Calculated properties

Formula; Space group; System; Theory; Remark; Result; observed
Ba₂SrO₃; Immm; +1.5% uniaxial strain along [010]; r2SCAN+D3(BJ)-ATM; -; "mean electronic relative permittivity 3.786; long-wavelength refractive index (mean over directions) 1.946"; -
ordered Rb₀.₅K₁.₅Po; P-4m2; -; r2SCAN+D3(BJ)-ATM; -; "mean electronic relative permittivity 3.571; long-wavelength refractive index (mean over directions) 1.890"; -
ScYAl₂N₄; P2/m; -; PBEsol; doubtful; "mean electronic relative permittivity 8.248; mean lattice thermal conductivity at 300 K 9.799 W/(m K); mean lattice thermal conductivity at 300 K with a single isotope of each element 9.800 W/(m K); long-wavelength refractive index (mean over directions) 2.872"; -
Ca₃AlGa₂Si₂NbO₁₄; C2; -; r2SCAN; -; "mean electronic relative permittivity 3.289; long-wavelength refractive index (mean over directions) 1.813"; -
Hf3TiO8; C2/m; -; AK13; -; "mean electronic relative permittivity 4.805; long-wavelength refractive index (mean over directions) 2.192"; -
Ca₂ZnO₃; P-3m1; -; AK13; -; "mean electronic relative permittivity 3.760; long-wavelength refractive index (mean over directions) 1.939; birefringence (extraordinary less ordinary index) -0.038"; -
Ga₂ScAsS₃; Cm; -; PBEsol; doubtful; "mean electronic relative permittivity 7.195; long-wavelength refractive index (mean over directions) 2.682"; -
zinc-blende GaN; F-43m; -; PBEsol+D3(BJ); -; "mean electronic relative permittivity 5.908; long-wavelength refractive index (mean over directions) 2.431; birefringence (extraordinary less ordinary index) 0.000"; electronic permittivity = 5.35 (zinc blende, single crystal, 300 K), refractive index = 2.3 (zinc blende, infrared)
Ag2Pb2Se3; C2/m; -; r2SCAN; doubtful; "mean electronic relative permittivity 12.62; long-wavelength refractive index (mean over directions) 3.552"; -
ordered Ba₀.₅Sr₀.₅AuSi₂P₃; Pm; -; PBEsol; doubtful; "mean electronic relative permittivity 11.84; long-wavelength refractive index (mean over directions) 3.441"; -
LuIn₂AuO₆; P-1; -; r2SCAN; -; "mean electronic relative permittivity 5.279; long-wavelength refractive index (mean over directions) 2.298"; -
Ca3SbBr2Cl; P4/mmm; -; r2SCAN+D3(BJ); -; "mean electronic relative permittivity 4.459; long-wavelength refractive index (mean over directions) 2.112; birefringence (extraordinary less ordinary index) 0.042"; -
YScLu4Ta2O14; C2/m; -; r2SCAN; -; "mean electronic relative permittivity 4.452; long-wavelength refractive index (mean over directions) 2.110"; -
ordered Mg₀.₇₅Zn₀.₂₅Se; Cm; -; PBEsol; -; "mean electronic relative permittivity 5.331; long-wavelength refractive index (mean over directions) 2.309"; -
BeInAlSe4; I-4; -; r2SCAN; -; "mean electronic relative permittivity 6.063; long-wavelength refractive index (mean over directions) 2.462"; -
Ag₇TaO₆; R3; -; r2SCAN; doubtful; "mean electronic relative permittivity 6.117; long-wavelength refractive index (mean over directions) 2.473"; -
InGaO₃; Pcca; -; PBEsol; doubtful; "mean electronic relative permittivity 4.825; long-wavelength refractive index (mean over directions) 2.197"; -
YSc₄InN₆; P-3m1; -; PBEsol; doubtful; "mean electronic relative permittivity 11.50; long-wavelength refractive index (mean over directions) 3.391"; -
ordered Zn₀.₅Cd₀.₅Ga₂O₄; C2/m; +2.4% shear strain between [001] and [010]; PBEsol; doubtful; "mean electronic relative permittivity 4.711; long-wavelength refractive index (mean over directions) 2.171"; -
Tl2NbIO6; R3m; -; r2SCAN; -; "mean electronic relative permittivity 5.142; long-wavelength refractive index (mean over directions) 2.268; birefringence (extraordinary less ordinary index) -0.214"; -
CdGa₄P₄Se; R3m; +1% uniaxial strain along [0001]; PBEsol; doubtful; "mean electronic relative permittivity 10.47; long-wavelength refractive index (mean over directions) 3.236"; -
KRbCu2ZrTe4; P2; -; PBEsol; doubtful; "mean electronic relative permittivity 7.322; long-wavelength refractive index (mean over directions) 2.706"; -
Na3Ba2CaP2Bi; Amm2; -; AM05; doubtful; "mean electronic relative permittivity 10.08; long-wavelength refractive index (mean over directions) 3.175"; -
Ga4P3As; P3m1; -1% biaxial strain in the (11-20) plane; r2SCAN; doubtful; "mean electronic relative permittivity 9.511; long-wavelength refractive index (mean over directions) 3.084"; -
CdInGaSe₂Te₂; C2; +2.4% uniaxial strain along [001], other dimensions held; PBEsol; doubtful; "mean electronic relative permittivity 8.871; long-wavelength refractive index (mean over directions) 2.978"; -
Ba2GeS2Se2; P21/m; -; r2SCAN; -; "mean electronic relative permittivity 4.925; long-wavelength refractive index (mean over directions) 2.219"; -
Cs3Bi3Se5S; Cm; -; PBEsol; doubtful; "mean electronic relative permittivity 9.044; long-wavelength refractive index (mean over directions) 3.007"; -
CsVOBr₃Cl; P1; -; r2SCAN; doubtful; "mean electronic relative permittivity 3.513; long-wavelength refractive index (mean over directions) 1.874"; -
ordered Cs₀.₅Rb₀.₅K₀.₇₅Na₀.₂₅S; Fmm2; -; PBEsol; -; "mean electronic relative permittivity 3.680; long-wavelength refractive index (mean over directions) 1.918"; -
ordered Sn₀.₅Si₀.₅Ge₂N₄; Pm; -; r2SCAN+D3(BJ)-ATM; -; "mean electronic relative permittivity 4.876; long-wavelength refractive index (mean over directions) 2.208"; -
ordered CuGaTe₀.₅S₁.₅; C2; -; PBEsol; doubtful; "mean electronic relative permittivity 10.49; long-wavelength refractive index (mean over directions) 3.240"; -
SrPbHf2S4O2; Imm2; -; PBEsol; doubtful; "mean electronic relative permittivity 8.113; long-wavelength refractive index (mean over directions) 2.848"; -